Calculated properties

Q: What does DFT-PBE give for LiZn in Cmmm?
A: The formation energy is -0.20 eV/atom.

Q: What does DFT-PBEsol give for the (111) surface of L12 PtNi3 in Pm-3m (8.4 Å film)?
A: The magnetic moment is 0.66 μB/atom.

Task: estimate the SCAN result for Al_Mg[0] in MgAl₂ in Fd3̄m, no. 227 (48-atom cell).
Answer: density of states within about 0.4 eV of the Fermi level 0.370 states/eV per atom

Q: What does PBEsol+D3(BJ) give for ordered AlTe₀.₂₅Se₀.₂₅S₀.₅ in P3m1, no. 156?
A: The calculated widest gap near the Fermi level is 0.479 eV and the calculated gap between filled and empty levels is 0.479 eV.

Task: estimate the DFT-PBE result for ordered Hg₀.₆Zn₀.₄Se₀.₂Te₀.₈(010) in Cm, no. 8 (4.5 Å film).
Answer: mean distance to the nearest neighbour 2.606 Å, distance between the film's outermost nuclei 2.954 Å and shortest distance between two atoms 2.393 Å

Q: What does DFT-PBEsol give for the (100) surface of IrPdSi2 in Pmn21 (7.0 Å film)?
A: The work function is 4.80 eV.

Q: What does DFT (LDA) give for ordered BaSi₁.₂₅Ge₀.₇₅ in C2, no. 5 (remark: doubtful: it includes the strain energy of another functional's geometry)?
A: The formation energy is -0.46 eV/atom.

Q: What does DFT-PBEsol give for CrMo3C2N2 in P-3m1 (remark: doubtful)?
A: The elastic constant C33 is 850.5 GPa, the elastic constant C44 is 285.1 GPa, the Poisson's ratio (Hill average) is 0.214, the longitudinal speed of sound in a polycrystal is 9.263 km/s, the transverse speed of sound in a polycrystal is 5.584 km/s and the elastic Debye temperature is 868.2 K.